We ran LDA on tin carbide in No. 186 and found that its mean electron mass is 0.10 electron masses.
When WMoS4 in P-6m2 (+1% biaxial strain in the (0001) plane) is calculated with LDA (remark: doubtful), the mean electron mass is 0.58 electron masses.
When copper chromium disulfide in No. 166 is calculated with r²SCAN, the mean electron mass is 0.68 electron masses.
When ordered ZnS0.5Se0.5 in No. 156 (-3.6% biaxial strain in the (0001) plane, other dimensions held) is calculated with GGA-PBEsol, the mean electron mass is 0.14 electron masses.
Measurements on unstrained In2O3 (Ia-3) find an electron mass of 0.3 m_e (crystalline). When indium(III) oxide in No. 12 (+2% biaxial strain in the (100) plane) is calculated with r²SCAN, the mean electron mass is 0.18 electron masses.
When CsGeI2Br in No. 47 (+2% uniaxial strain along [100], other dimensions held) is calculated with GGA-PBEsol, the mean electron mass is 0.19 electron masses.
We ran GGA-PBEsol on Sr2HfZrO6 in Pmm2 and found that its mean electron mass is 0.57 electron masses.
We ran rSCAN on GeSi2N4 in No. 11 (at 15 GPa) (remark: doubtful) and found that its mean electron mass is 0.42 electron masses.